When a Ga atom (neighbours O at 1.84, 1.84, 1.86 and 1.90 Å; nearest metal Zn at 3.08 Å; 3.13 Å from the defect) at an O vacancy (charge +2; the missing O was bonded to 1 Ga and 2 Zn; nearest metals Ga at 2.0 Å, Zn at 2.1 Å, Zn at 2.7 Å, Ga at 3.1 Å and Ga at 3.1 Å) in non-crystalline InGaZnO4 formed by cooling at 3 kelvin per picosecond is calculated with r2SCAN meta-GGA (remark: such values missed their lab check; a learned potential made the glass; the structure isn't a minimum in HSE06; includes a lasting rearrangement of the glass; the sign means little, as η is near 1), the ⁷¹Ga quadrupole coupling constant (C_Q) is -10.5 MHz and the ηQ is 0.94.

When the reaction 9/2 Mo3Si(s) + Mo(CO)6(g) → 1/2 Mo5Si3(s) + 6 Mo2C(s) + 3 SiO2(s) is calculated with rev-vdW-DF2 (remark: this method missed its lab check, putting depositions too far uphill), the reaction energy without zero-point or thermal corrections is -16.12 eV, the ΔG_rxn (200 °C, each gas at 1 bar) is -14.36 eV, the ΔG_rxn (300 °C, each gas at 1 bar) is -13.98 eV and the ΔG_rxn (400 °C, each gas at 1 bar) is -13.60 eV.

We ran RPBE//rev-vdW-DF2 on an adlayer of tmm on Al-terminated RuAl(100) (1.07 nm² cell, tmm: trimethylenemethane) (remark: not checked against measurements) and found that its mean reaction energy per adsorbate for forming the adlayer from CH4(g) and H2(g), at 0.9 nm⁻² is 3.70 eV, its mean reaction energy per adsorbate for forming the adlayer from CH4(g) and H2(g), at 1.9 nm⁻² is 3.72 eV, its mean reaction energy per adsorbate for forming the adlayer from CH4(g) and H2(g), at 2.8 nm⁻² is 3.81 eV and its mean reaction energy per adsorbate for forming the adlayer from CH4(g) and H2(g), at 3.7 nm⁻² is 4.52 eV.

We ran HSE06 hybrid DFT on one extra H2O molecule (intact or dissociated into two OH groups) in amorphous In-Ga-Zn-O (In:Ga:Zn = 1:1:2) (at a site beside a void where it rests at charge 0 as two hydroxyls, with O bonded to Ga at 1.89 Å, Zn at 2.05 Å, and O bonded to Ga at 1.91 Å, In at 2.11 Å) (remark: a learned potential made the glass; not checked against measurements, and a related check on crystals missed; one site in one model; includes a lasting rearrangement of the glass) and found that its relative energy of the two-OH form (intact molecule taken as zero) is -0.24 eV.

When the reaction Ti(OCH3)3* + CH3OH(g) → Ti(OCH3)4* + H* (on O) at a top Ti atom (originally bonded to 5 O) on (110) face of rutile TiO2 without adsorbates (in-plane supercell area: 1.15 nm2) is calculated with RPBE//r2SCAN+rVV10 (remark: not checked against measurements; a state may be metastable; sensitive to the slab's thickness), the reaction energy ΔE for taking up the ligand is 0.23 eV.

We ran rev-vdW-DF2 on Al(CH3)Cp adsorbed on Al/Ir-terminated IrAl(110) (remark: this method missed its lab check) and found that its energy of formation from Al(s), CH4(g) and H2(g) is 3.29 eV.

We ran LAK on r2SCAN geometries on an O atom (bonded to 4 In; 3.84 Å from the defect) at interstitial H (charge -1; as H on metal; nearest metals In at 1.7 Å, Zn at 2.8 Å, In at 3.1 Å, Ga at 3.2 Å and Ga at 3.2 Å) in In-Ga-Zn oxide (amorphous, 3:2:1 metal atomic ratio) (remark: such values missed their lab check; a learned potential made the glass; usually not the lowest form at this charge; the sign means little, as η is near 1) and found that its C_Q(¹⁷O) is -2.28 MHz.

We ran transition-state theory with Eckart tunneling on PBE0-D3(BJ)//ωB97X-D3(BJ) on the vapor-phase conversion of SiH3N(CH3)2 and Al(CH3)2Cl into SiH2ClN(CH3)2 and AlH(CH3)2 by exchange of ligands (remark: not checked against measurements) and found that its decadic logarithm of the reaction rate constant in cm³ per molecule per second at 100 °C in the high-pressure limit is -20.8, its decadic logarithm of the reaction rate constant in cm³ per molecule per second at 200 °C in the high-pressure limit is -19.7, its decadic logarithm of the reaction rate constant in cm³ per molecule per second at 300 °C in the high-pressure limit is -19.0 and its decadic logarithm of the reaction rate constant in cm³ per molecule per second at 400 °C in the high-pressure limit is -18.5.

When the reaction Hf(NMe2)4 → HfC8H24N4(H)* (in which the surface's O-H bond parts, with what it took from the surface in brackets; Hf(NMe2)4 = tetrakis(dimethylamido)hafnium) at a full inhibitor layer of ethanethiol (bound by EtSH + OH* → C2H5S* + H2O; 3.3 per nm²), less one molecule per cell, on amorphous HfO2 with 6.7 OH per nm² (1.19 nm² cell) is calculated with r2SCAN+rVV10 (remark: not checked against measurements; one patch of a glass that a learned potential made), the reaction energy before product desorption, relative to the separated reactants is -1.94 eV.

When the gas-phase reaction Hf(CH3O)(MeCp)2(CH3) + C6H5OH → Hf(OC6H5)(CH3O)(MeCp)2 + CH4 (second reactant: a molecular model of a phenolic hydroxyl; surface modeled: an oxidised carbon mask, or a resist) is calculated with ωB97X-D3(BJ), the activation entropy at 298 K and 1 bar relative to the separated reactants on the singlet surface is -202.8 J/(mol K) and the ZPE contribution to ΔH‡ relative to the separated reactants on the singlet surface is -4.8 kJ mol⁻¹.

We ran scalar-relativistic Hartree-Fock on an isolated pair of neutral K and Co atoms (lowest electronic state found, head-on collision, by centre-of-mass energy) (remark: not checked against measurements) and found that its distance of closest approach at 3 eV is 2.230 Å, its distance of closest approach at 10 eV is 1.581 Å, its distance of closest approach at 30 eV is 1.235 Å, its distance of closest approach at 100 eV is 0.916 Å, its distance of closest approach at 300 eV is 0.696 Å and its distance of closest approach at 1000 eV is 0.4978 Å.

When [RuO4] (solvent: water) (tetrahedral configuration, multiplicity 1) is calculated with B3LYP-D4/C-PCM with no outer waters, the max. harmonic vib. freq. is 969 cm-1.

When anion dissociation (WF2Cl2⁻ → WFCl2⁻ + F, gas phase) is calculated with ωB97M-V//ωB97X-D3(BJ) (remark: not checked against measurements; a ground state's spin is unsure), the dissociation energy D_0 is 6.15 eV.

When Mo(CO)6 adsorbed on a full inhibitor layer of acetic acid (bound by AcOH + OH* → C2H3O2* + H2O; 3.4 per nm²) on non-crystalline SiO2 with 4.1 surface OH groups per square nanometer (lateral cell area 1.45 nm², under 10 Pa of gas) is calculated with transition-state theory on rev-vdW-DF2//r2SCAN+rVV10 (remark: not checked against measurements; one patch of a glass that a learned potential made; the slab has a lower form; with estimated vibrations), the log10(θ) at adsorption-desorption equilibrium for the intact molecule, 250 °C, reactions ignored is -8.1.

When an inhibitor layer of benzaldehyde (bound by benzaldehyde → C7H5O* + ½ H2) on bare W(110) (1.48 nm² cell) is calculated with rev-vdW-DF2//r2SCAN+rVV10 (remark: r2SCAN+rVV10 missed its lab check on layers' densities and losses), the saturation packing density, limited by available sites or by a loss of over 2.0 eV in energy gain relative to the first molecule is 2.0 molecules per nm².

When the Nb-vacancy pair (Nb_Ir–V_Ir) in Ir (in the energetically most favorable arrangement on its migration route) is calculated with DFT (PBEsol) (remark: a rival form or path lies close; this method missed its lab check), the lowest principal elastic dipole moment (positive sign: defect expands the lattice) is -9.2 eV, the intermediate eigenvalue of the elastic dipole tensor (positive for lattice expansion) is -5.4 eV and the largest principal value of the elastic dipole tensor (positive for lattice expansion) is -4.7 eV.